(111)-oriented polar orthorhombic Hf0.5Zr0.5O2 (space group Pca2_1) between short-circuited (0001)-oriented ruthenium electrodes (6 cation planes thick, ordered alloy, hcp Ru strained to fit the film, abrupt single-domain model, polarization counted from cubic fluorite, with W in place of the metal of the electrode's first plane at its top interface, polarized away from the top interface) was studied in PBEsol with a finer k-mesh on r2SCAN+rVV10 geometries (remark: the same calculation in HSE06 missed its lab check), where its n-type SBH (polarization away from the interface) equals 1.32 eV, its Φn (P pointing toward the interface) equals 1.75 eV, its hole barrier Φh at the interface with negative bound polarization charge equals 2.68 eV and its hole SBH at the interface on the head side of the polarization vector equals 2.25 eV.